* Mo₂S₃Se in R3m, neutral Mo vacancy (site 4 of 4), relative to the pure elements, supercell of 36 atoms: r2SCAN+D3(BJ) defect formation energy 6.0 eV
* strontium palladium bismuth antimonide (Sr₄Pd₈BiSb₃) in Fmm2: DFT-r2SCAN D_calc 7.695 g/cm3, average distance from each atom to its closest neighbor 2.801 Å, cell parameter a 9.406 Å, unit-cell edge length b 14.30 Å, c 11.40 Å, average bond length from Bi to its 6 closest atoms 2.824 Å
* Ba₂Cu₂Cr₂TeS₅ in Pm: DFT-PBEsol net magnetization 0.5 Bohr magnetons per atom
* (100) intermetallic Mg₂Zn₂Al surface in P4/mbm, film 16.5 angstroms in thickness: DFT-HSE06 density of electronic states g(E) within roughly 0.2 eV on either side of the Fermi level 0.364 states/eV per atom